Computed values

MnFe<sub>8</sub>Pt<sub>2</sub>Pd [Amm2, #38]
functional: HSE06
remark: not the ground state
DOS within ~0.4 eV of E<sub>F</sub>: 0.344 states/eV per atom
spin polarization around the Fermi energy: -47.09 %
largest atomic spin magnetic moment: 4.092 Bohr magnetons

V<sub>2</sub>PdAg [P4/mmm, #123]
functional: HSEsol
computed E<sub>gap</sub>: 0.0 eV